First-principles data

Calculations on Sn4SiGe3 in P3m1 (+3% biaxial strain in the (0001) plane, other dimensions held) with r²SCAN yield an energy relative to the unstrained structure of 21.04 meV atom⁻¹ and an average in-plane stress (tensile positive) of 3.629 GPa.

Calculations on Cs2PtI6 in Fm-3m (-1.2% biaxial strain in the (001) plane) with r²SCAN yield an energy relative to the unstrained structure of 0.729 meV atom⁻¹ and an average in-plane stress (tensile positive) of -0.216 GPa.

With SCAN, we obtain for Pb₃Ga in P6₃/mmc, hexagonal (+3% equibiaxial strain in (0001), other strain components zero) (remark: doubtful) an energy relative to the unstrained structure of 15.10 meV atom⁻¹.

Calculations on defect chalcopyrite In₂ZnSe₄ (ε_biax = +1% in the (001) plane) with GGA-PBE yield an energy relative to the unstrained structure of 0.769 meV atom⁻¹ and an average in-plane stress (tensile positive) of 0.428 GPa.

Calculations on Zn₂Mg₂Si₄P₃N₅ in P1, triclinic (+2% strain along the [100] axis, no transverse cell relaxation) with GGA-PBE yield an energy relative to the unstrained structure of 4.772 meV atom⁻¹ and a uniaxial normal stress (compression negative) of 5.458 GPa.

With MACE-MPA-0 (machine-learned potential), we obtain for Ni₃Pt₃Fe₂ in C2/m, monoclinic (ε_biax = -1% in the (001) plane) an energy relative to the unstrained structure of 2.916 meV atom⁻¹ and an average in-plane stress (tensile positive) of -3.555 GPa.

Calculations on GeSi2O6 in C222 (-2.25% biaxial strain in the (001) plane) with SevenNet-0 (machine-learned potential) yield an energy relative to the unstrained structure of 5.529 meV atom⁻¹ and an average in-plane stress (tensile positive) of -2.624 GPa.

With PBE+D3(BJ), we obtain for CdCl₂ in R3̄m, rhombohedral (ε_biax = +1% in the (0001) plane) an energy relative to the unstrained structure of 1.006 meV atom⁻¹ and an average in-plane stress (tensile positive) of 0.634 GPa.